{"formula": "NaEu(SO4)2", "sg": "P21/m", "xc": "r2SCAN meta-GGA", "magnetic moment [μB/atom]": 0.50}
{"formula": "K3CePa3Se8", "sg": "R-3m", "xc": "r²SCAN+rVV10", "magnetic moment [μB/atom]": 0.40}
{"formula": "CuTiVS4", "sg": "Pmma", "xc": "r2SCAN meta-GGA", "magnetic moment [μB/atom]": 0.28}
{"formula": "Ni5(PO4)4", "sg": "P-1", "xc": "r²SCAN+U", "magnetic moment [μB/atom]": 0.00}
{"formula": "PdCr2O6", "sg": "Pnnm", "xc": "r²SCAN+U", "magnetic moment [μB/atom]": 0.00}
{"formula": "LiCdPdF6", "sg": "P42nm", "xc": "r2SCAN meta-GGA", "magnetic moment [μB/atom]": 0.11}
{"formula": "AgCu3V4O12", "sg": "Im-3", "xc": "r2SCAN meta-GGA", "magnetic moment [μB/atom]": 0.00}
{"formula": "MnNi15Ge4", "sg": "P4/mmm", "xc": "r2SCAN meta-GGA", "magnetic moment [μB/atom]": 0.37}
{"formula": "RbK2AmV2O8", "sg": "P-3m1", "xc": "r2SCAN meta-GGA", "magnetic moment [μB/atom]": 0.43}
{"formula": "Mn2FeO5", "sg": "Cmcm", "xc": "r²SCAN+U", "magnetic moment [μB/atom]": 0.25}
{"formula": "LiPu2Cl6", "sg": "P21/c", "xc": "r²SCAN+rVV10", "magnetic moment [μB/atom]": 1.22}
{"formula": "La2ScAg", "sg": "P4mm", "xc": "r2SCAN meta-GGA", "magnetic moment [μB/atom]": 0.00}
{"formula": "CdInCrS4", "sg": "Imma", "xc": "r2SCAN meta-GGA", "magnetic moment [μB/atom]": 0.00}
{"formula": "Y5Zr", "sg": "Cmmm", "xc": "r2SCAN meta-GGA", "magnetic moment [μB/atom]": 0.00}
{"formula": "full-Heusler Co2ZrGa", "xc": "r2SCAN meta-GGA", "magnetic moment [μB/atom]": 0.00}
{"formula": "Y8CoGa2", "sg": "C2/m", "xc": "r2SCAN meta-GGA", "magnetic moment [μB/atom]": 0.00}